Simulation summary

saddle point of the gas-phase protolysis reaction VOCl$_{3}$ + CH$_{3}$CH(CH$_{3}$)OH → VO(CH$_{3}$CH(CH$_{3}$)O)Cl$_{2}$ + HCl, along the singlet reaction coordinate / ωB97X-D3(BJ) / V-Cl distance (breaking bond): 2.69 Å / V-Cl Mayer bond order (breaking bond): 0.48 / H-O distance (breaking bond): 1.32 Å / H-O Mayer bond order (breaking bond): 0.27 / V-O distance (forming bond): 1.86 Å / V-O Mayer bond order (forming bond): 0.74
the gas-phase abstraction VOCl3 + CH3 → VOCl2 + CH3Cl / ωB97X-D3(BJ) / V-Cl distance (reacting bond in the first reactant): 2.12 Å / V-Cl Mayer bond order (reacting bond in the first reactant): 1.12 / Hirshfeld charge on the V in the first reactant: 0.45 e